DFT results

crystal	system	functional	remark	intrinsic coercive field from the path's steepest slope (forward) [MV/cm]	intrinsic coercive field from the path's steepest slope (backward) [MV/cm]
Lu,Ta-codoped polar orthorhombic HfO2 (Pca2₁) with 3.12% Lu and 3.12% Ta on the cation sites	fully relaxed, one Hf30LuTaO64 SQS, uniform switching through the tetragonal P4_2/nmc structure	r2SCAN+rVV10	this method missed its lab check; real films switch at far lower fields	18.5	19.5
polar o-Hf0.5Zr0.5O2 with 6.25% of the cations replaced by Ce	(111) thin film, in-plane biaxial strain -2%, one Hf15Zr15Ce2O64 quasirandom supercell, homogeneous ferroelectric switching along the Pbcm path in which O²⁻ penetrates the cation planes	DFT (LDA)	the same calculation in r2SCAN+rVV10 missed its lab check; real films switch at far lower fields	17.4	15.8
Al-doped polar orthorhombic Hf0.5Zr0.5O2 (Pca2₁) with Al on 6.25% of cation sites and charge-compensating vacancies on 1.56% of O sites	(001) film, -1% biaxial strain, Hf15Zr15Al2O63 SQS cell, homogeneous polarization switching via the tetragonal phase	DFT (LDA)	the same calculation in r2SCAN+rVV10 missed its lab check; the tetragonal structure is distorted; real films switch at far lower fields	9.4	5.6
polar orthorhombic (Pca21) HfO2 with uncompensated vacancies on 1.56% of the O sites	(111) film at 0% biaxial strain, Hf32O63 cell, uniform polarization reversal with oxygen crossing the cation planes, through Pbcm	DFT-PBEsol	the same calculation in r2SCAN+rVV10 missed its lab check; real films switch at far lower fields	18.5	18.8
Sc-doped polar orthorhombic Hf0.5Zr0.5O2 (Pca2₁) with Sc on 6.25% of cation sites and charge-compensating vacancies on 1.56% of O sites	(001) film, -1% biaxial strain, Hf15Zr15Sc2O63 SQS cell, homogeneous polarization switching via the tetragonal phase	DFT-PBEsol	the same calculation in r2SCAN+rVV10 missed its lab check; real films switch at far lower fields	11.1	10.5
Sc,Ta-codoped polar orthorhombic Hf0.5Zr0.5O2 (Pca2₁) with 6.25% Sc and 6.25% Ta on the cation sites	stress-free, one Hf14Zr14Sc2Ta2O64 SQS, homogeneous ferroelectric reversal, oxygen shifting across the cation planes via the Pbcm phase	DFT-PBEsol	the same calculation in r2SCAN+rVV10 missed its lab check; real films switch at far lower fields	16.3	16.2
wurtzite AlN alloyed with Sc at 27.1% of the cation sites	(0001) film, 0% biaxial strain, Al35Sc13N48 SQS cell, homogeneous polarization switching via the h-BN-like structure	DFT-PBEsol	the same calculation in r2SCAN+rVV10 missed its lab check; real films switch at far lower fields	22.8	22.5
o-Hf0.25Zr0.75O2 (Pca2₁, polar) with 4.69% of O sites vacant and uncompensated	stress-free, one Zr24Hf8O61 SQS, homogeneous ferroelectric reversal, oxygen shifting across the cation planes via the Pbcm phase	r2SCAN+rVV10	this method missed its lab check; real films switch at far lower fields	12.4	12.1
In-doped polar orthorhombic ZrO2 (Pca2₁) with In on 12.5% of cation sites and charge-compensating vacancies on 3.12% of O sites	zero stress, single Zr28In4O62 SQS cell, homogeneous polarization switching with polar and spacer layers interchanged	DFT (LDA)	the same calculation in r2SCAN+rVV10 missed its lab check; real films switch at far lower fields	8.1	6.1
Al-doped polar orthorhombic ZrO2 (Pca2₁) with Al on 6.25% of cation sites and charge-compensating vacancies on 1.56% of O sites	+1% biaxially strained (111) film, disorder represented by a single Zr30Al2O63 SQS, concerted polarization flip, polar and spacer layers exchanging roles	DFT-r2SCAN	the same calculation in r2SCAN+rVV10 missed its lab check; real films switch at far lower fields	5.0	1.4
wurtzite AlN alloyed with Gd at 8.33% of the cation sites	(0001) film, +3% biaxial strain, Al44Gd4N48 SQS cell, homogeneous polarization switching via the h-BN-like structure	r2SCAN+rVV10	this method missed its lab check; real films switch at far lower fields	23.5	23.4
polar o-Hf0.5Zr0.5O2 co-doped with cation-site Nb (12.5%) and anion-site N (6.25%)	fully relaxed, one Hf14Zr14Nb4O60N4 SQS, uniform switching through the tetragonal P4_2/nmc structure	DFT-PBEsol	the same calculation in r2SCAN+rVV10 missed its lab check; the tetragonal structure is distorted; real films switch at far lower fields	12.6	14.4
ZrO2:Ge in the polar orthorhombic phase at 12.5% cation substitution, the dopants filling adjacent (100) cation planes in turn	mechanically free Zr28Ge4O64 cell, single-domain switching by way of Pbcm, oxygen traversing the cation layers	DFT-r2SCAN	the same calculation in r2SCAN+rVV10 missed its lab check; real films switch at far lower fields	16.1	16.7
Sr-doped polar orthorhombic ZrO2 (Pca2₁) with Sr on 3.12% of cation sites and charge-compensating vacancies on 1.56% of O sites	zero stress, single Zr31SrO63 SQS cell, homogeneous polarization switching with polar and spacer layers interchanged	DFT-r2SCAN	the same calculation in r2SCAN+rVV10 missed its lab check; real films switch at far lower fields	8.5	7.0
Mg-doped polar orthorhombic HfO2 (Pca2₁) with Mg on 3.12% of cation sites and charge-compensating vacancies on 1.56% of O sites	(111) thin film, in-plane biaxial strain 0%, one Hf31MgO63 quasirandom supercell, homogeneous ferroelectric switching along the Pbcm path in which O²⁻ penetrates the cation planes	DFT-PBEsol	the same calculation in r2SCAN+rVV10 missed its lab check; real films switch at far lower fields	18.4	17.6
polar orthorhombic (Pca21) HfO2 with Ba on 3.12% of the cation sites and compensating vacancies on 1.56% of the O sites	(111) film at +1% biaxial strain, one quasi-random Hf31BaO63 cell, uniform polarization reversal with the polar and spacer layers swapping roles	r2SCAN+rVV10	this method missed its lab check; real films switch at far lower fields	14.6	12.6